First-principles data

Within r²SCAN, rhombohedral Sc2CoNi3 (R-3m, no. 166) is found to have a net magnetization of 0.21 Bohr magnetons per atom. Within r²SCAN, orthorhombic Pt2SnSb (Pmma, no. 51) is found to have an optical dielectric constant (real part, 633 nm) of -11 and an ε2 at 633 nm of 16. cubic Ba2BiScO6 (Fm-3m, no. 225) was studied in r²SCAN, where its volume equals 14.7 Å3/atom. Within r2SCAN+U, rhombohedral Tl2NiRh3F12 (R-3m, no. 166) is found to have a mean Bader basin volume V_Bader of Tl of 34.1 Å^3, a mean Bader basin volume V_Bader of Ni of 8.6 Å^3, a mean Bader basin volume V_Bader of Rh of 12.9 Å^3 and a mean Bader basin volume V_Bader of F of 13.8 Å^3. orthorhombic NaAcPdO3 (Immm, no. 71) was studied in r²SCAN, where its average electron effective mass equals 0.52 m0. Within r2SCAN+rVV10, BaSrIr (P21/m) (remark: elastically unstable) is found to have a mass per unit volume of 5.78 g/cc. cubic Mg6CoO8 (Fm-3m, no. 225) was studied in r2SCAN+U, where its Co 3d PDOS per atom integrated over occupied states equals 6.9, its band center ε_3d − E_VBM of occupied Co states equals -3.03 eV, its O 2p PDOS per atom integrated over occupied states equals 5.4 and its band center ε_2p − E_VBM of occupied O states equals -1.99 eV. hexagonal V4AlGeC2 (P-6m2, no. 187) was studied in r²SCAN, where its small-sphere absorption in water over the 400–700 nm range equals 13 μm²/μm³ and its small-sphere absorption in water over the 700–1350 nm range equals 6.0 μm²/μm³.